Simulation summary

Q: What does PET-OMAD-S (machine-learned potential) give for W2MoS6O3 in No. 65?
A: The elastic Debye temperature θD is 442.8 K.

Q: What does DFT-LDA give for TeSe in No. 5?
A: The elastic Debye temperature θD is 213.3 K.

Q: What does DFT (r2SCAN) give for L10 CuNi in P4/mmm?
A: The elastic Debye temperature θD is 414.7 K.

Q: What does DFT (PBE) give for W2MoN3 in No. 8?
A: The elastic Debye temperature θD is 524.1 K.